Simulation summary

When CsRbSe (space group P4/nmm) is calculated with PBEsol, with HSE06's band energies, the acoustic phonon contribution to electron resistivity (to the nearest 5%) is 0.0 % and the in-plane (basal) mobility of electrons in a uniaxial crystal is 45 cm²/Vs.

We ran PBEsol, with HSE06's band energies on RbTlS₂ (space group I4/mcm, #140) (carriers: electrons) and found that its acoustic phonon contribution to electron resistivity (to the nearest 5%) is 0.0 % and its m*_DOS (electrons, HSE06 bands) is 0.35 m_0.